Calculated properties

* PtI4 (space group Pbca): RPBE//rev-vdW-DF2 (remark: not checked against measurements) Δ<sub>f</sub>G at T = 200 °C, harmonic, referenced to Pt(s) + I2(g) at p(I2) = 1 bar 0.220 eV per atom, Δ<sub>f</sub>G at T = 300 °C, harmonic, referenced to Pt(s) + I2(g) at p(I2) = 1 bar 0.283 eV per atom, Δ<sub>f</sub>G at T = 400 °C, harmonic, referenced to Pt(s) + I2(g) at p(I2) = 1 bar 0.345 eV per atom
* titanium monoxide (space group P-62m, hexagonal): RPBE//rev-vdW-DF2 (remark: not checked against measurements) Δ<sub>f</sub>G at T = 200 °C, harmonic, referenced to Ti(s) + O<sub>2</sub>(g) at p(O<sub>2</sub>) = 1 bar -2.089 eV per atom, Δ<sub>f</sub>G at T = 300 °C, harmonic, referenced to Ti(s) + O<sub>2</sub>(g) at p(O<sub>2</sub>) = 1 bar -2.036 eV per atom, Δ<sub>f</sub>G at T = 400 °C, harmonic, referenced to Ti(s) + O<sub>2</sub>(g) at p(O<sub>2</sub>) = 1 bar -1.983 eV per atom
* scandium monochloride (space group R-3m, rhombohedral): r2SCAN+rVV10//rev-vdW-DF2 (remark: not checked against measurements; open d shells are described poorly without a U; counts from a magnetic state of an element, which rev-vdW-DF2 finds nonmagnetic) Δ<sub>f</sub>G at T = 200 °C, harmonic, referenced to Sc(s) + Cl<sub>2</sub>(g) at p(Cl<sub>2</sub>) = 1 bar -1.541 eV per atom, Δ<sub>f</sub>G at T = 300 °C, harmonic, referenced to Sc(s) + Cl<sub>2</sub>(g) at p(Cl<sub>2</sub>) = 1 bar -1.502 eV per atom, Δ<sub>f</sub>G at T = 400 °C, harmonic, referenced to Sc(s) + Cl<sub>2</sub>(g) at p(Cl<sub>2</sub>) = 1 bar -1.463 eV per atom
* Pd8Al21 (space group I41/a): optB88-vdW//rev-vdW-DF2 (remark: not checked against measurements; counts from a falsely ferromagnetic state of an element) Gibbs free energy of formation at 200 °C (harmonic approximation) -0.553 eV per atom, Gibbs free energy of formation at 300 °C (harmonic approximation) -0.551 eV per atom, Gibbs free energy of formation at 400 °C (harmonic approximation) -0.550 eV per atom
* Nb3P (space group P42/n): optB88-vdW//rev-vdW-DF2 (remark: not checked against measurements) ΔG<sub>f</sub>(200 °C) in the harmonic approximation, relative to solid Nb and black P -0.597 eV per atom, ΔG<sub>f</sub>(300 °C) in the harmonic approximation, relative to solid Nb and black P -0.592 eV per atom, ΔG<sub>f</sub>(400 °C) in the harmonic approximation, relative to solid Nb and black P -0.586 eV per atom
* rutile palladium dioxide: RPBE//rev-vdW-DF2 (remark: not checked against measurements; counts from a falsely ferromagnetic state of an element; has imaginary modes; open d shells are described poorly without a U) Δ<sub>f</sub>G at T = 200 °C, harmonic, referenced to Pd(s) + O<sub>2</sub>(g) at p(O<sub>2</sub>) = 1 bar 0.172 eV per atom, Δ<sub>f</sub>G at T = 300 °C, harmonic, referenced to Pd(s) + O<sub>2</sub>(g) at p(O<sub>2</sub>) = 1 bar 0.227 eV per atom, Δ<sub>f</sub>G at T = 400 °C, harmonic, referenced to Pd(s) + O<sub>2</sub>(g) at p(O<sub>2</sub>) = 1 bar 0.281 eV per atom
* orthorhombic platinum silicide (space group Pnma, orthorhombic): rev-vdW-DF2 (remark: not checked against measurements) Gibbs free energy of formation at 200 °C (harmonic approximation) -0.645 eV per atom, Gibbs free energy of formation at 300 °C (harmonic approximation) -0.647 eV per atom, Gibbs free energy of formation at 400 °C (harmonic approximation) -0.649 eV per atom
* trititanium aluminide (space group P6<sub>3</sub>/mmc, hexagonal): r2SCAN+rVV10//rev-vdW-DF2 (remark: not checked against measurements) Gibbs free energy of formation at 200 °C (harmonic approximation) -0.289 eV per atom, Gibbs free energy of formation at 300 °C (harmonic approximation) -0.285 eV per atom, Gibbs free energy of formation at 400 °C (harmonic approximation) -0.280 eV per atom